First-principles data

S-phase MgCuAl2, (0 0 1) surface plane, 7.0 Å film | GGA-PBE | work function Φ: 3.98 eV
Pb4SeSTe2 (P2/m) | DFT-LDA (remark: doubtful: it includes the strain energy of another functional's geometry) | mixing energy relative to Pb2SeTe and Pb2STe in the R-3m structure: 2.562 meV per atom
Ti3VO8 (Pm, No. 6), neutral Ti-site vacancy (v_{Ti}) (site 1 of 3), 24-atom cell, from the pure elements | GGA-PBE | defect formation enthalpy ΔHf: 11.68 eV
C (Fd-3m, No. 227), substitutional B atom (B_{C}), 1 in 32 | HSE | calculated width of the largest electronic gap close to EF: 4.920 eV | calculated occupied-unoccupied gap: 0.000 eV; vs experimental value: undoped C (diamond, Fd-3m): band gap = 5.4 eV (0 K)